PBEsol run on trigonal AsCd2Cl (space group P3m1, trigonal), at 1.5 GPa finished: volumetric change = -4.954 %
PBEsol run on hexagonal AlAs3La2 (space group P-6m2, hexagonal), at 1 GPa finished: volumetric change = -1.440 %
PBEsol run on rhombohedral Ag3Cu2NiSn2 (space group R3m, rhombohedral), at 4 GPa finished: volumetric change = -3.153 %
PBEsol run on tetragonal Bi6NaY (space group P4/mmm, tetragonal), at 1.5 GPa finished: volumetric change = -2.656 %
PBEsol run on trigonal C2MoSi (space group P3m1, trigonal), at 12 GPa finished: volumetric change = -4.702 %
rev-vdW-DF2 run on rhombohedral C2GeSi2 (space group R3m, rhombohedral), at 1.5 GPa finished: volumetric change = -2.468 %
PBE run on trigonal Pb4SiSn (space group P3m1, trigonal), at 1.5 GPa finished: volumetric change = -4.423 %
PBE+D3(BJ) run on trigonal Hf3SSe5 (space group P3m1, trigonal), at 4 GPa finished: volumetric change = -8.271 %
PBE run on PbMg3S4 (space group R3m), at 4 GPa finished: volumetric change = -7.060 %
rev-vdW-DF2 run on MgSn3O4 (space group P4mm), at 0.5 GPa finished: volumetric change = -2.486 %
PBE run on GeCSi2O8 (space group P3), at 5 GPa finished: volumetric change = -6.724 %
PBEsol run on tetragonal BrCl3In4 (space group P4/mmm, tetragonal), at 1.5 GPa finished: volumetric change = -4.429 %
PBE run on tetragonal AgBr5Li4 (space group I4/mmm, tetragonal), at 2 GPa finished: volumetric change = -5.944 %
PBEsol run on hexagonal HfPt6Si6 (space group P6/mmm, hexagonal), at 10 GPa finished: volumetric change = -4.487 %
PBE run on trigonal CInSnV (space group P3m1, trigonal), at 1.5 GPa finished: volumetric change = -2.603 %
PBE run on trigonal GaN4Y3 (space group P3m1, trigonal), at 4 GPa finished: volumetric change = -4.017 %
PBEsol run on hexagonal close-packed lutetium, at 6 GPa finished: volumetric change = -9.485 %
PBE run on tetragonal GeNb2Si5V (space group I4mm, tetragonal), at 6 GPa finished: volumetric change = -3.383 %
PBE run on rhombohedral AuLi7O4 (space group R-3m, rhombohedral), at 16 GPa finished: volumetric change = -18.73 %
r2SCAN run on Ba2BiNbO6 (space group P4/mmm), at 7.5 GPa finished: volumetric change = -5.113 %
PBE run on trigonal SSe3Te2Zn6 (space group P3m1, trigonal), at 4.5 GPa finished: volumetric change = -6.950 %
LDA run on BaCaHfTiO6 (space group I-4), at 10 GPa finished: volumetric change = -4.798 %
PBEsol run on tetragonal O6PbSr2Ti (space group P4/mmm, tetragonal), at 7.5 GPa finished: volumetric change = -4.289 %
PBE run on rhombohedral Co3RuSi8 (space group R-3m, rhombohedral), at 5 GPa finished: volumetric change = -2.635 %